Simulation summary

Se2PtS6 [C2/m]
functional: rev-vdW-DF2
remark: doubtful
hole mass (harmonic mean over directions): 0.965 m_e

Cl6LaNa3(11-20) surface [R-3], film thickness 3.5 Å
functional: HISS
calculated smallest direct gap: 6.278 eV

AgCaGeNi(100) surface [P4/nmm], film thickness 3.9 Å
functional: GGA-PBEsol
work function: 4.1 eV

GdTe2(100) surface [P4/nmm], film thickness 6.6 Å
functional: HSE
remark: doubtful: it includes the strain energy of another functional's geometry
surface energy: 0.7 J/m²

O2Si [P-1]
functional: r²SCAN0
calculated widest gap near the Fermi level: 8.908 eV
calculated gap between filled and empty levels: 8.908 eV
experiment: O2Si (amorphous, fused silica): band gap = 9.0 eV (298 K)

MgScY(100) surface [P4/nmm], film thickness 8.4 Å
functional: r²SCAN
surface energy: 1.1 J/m²

RhCu2Al3 [P4/mmm], Pb substituting for Al (next to 6 Al, 4 Cu and 4 Rh), 1 in 12
functional: vdW-DF-cx
density of states within about 0.4 eV of the Fermi level: 0.349 states/eV per atom

Al4BaGa2 [Cmmm]
functional: MGGAC
calculated band gap: 0.0 eV

Al3Hf2Ir [R-3m], Hf_Al^{×} defect, 24-site supercell, all Δμ = 0 relative to the elemental phases
functional: optB88-vdW
remark: doubtful: it includes the strain energy of another functional's geometry
defect formation energy: 1.3 eV

Mg2RuSn [P63/mmc], Mg_Ru^{×} defect, 32-site supercell, all Δμ = 0 relative to the elemental phases
functional: HSE
remark: doubtful: it includes the strain energy of another functional's geometry
defect formation energy: 0.8 eV

As3BiGa4 [C2], Ge_As defect (site 1 of 2), 1 out of 18
functional: HSE
calculated gap between filled and empty levels: 0.000 eV

As2CuMg2O8 [P-1], Vac_O^{×} defect (site 1 of 4), 26 atoms/cell
functional: PBEsol+U+D3(BJ)
net spin moment of the cell: 0.000 μB
largest spin moment on one atom: 0.000 μB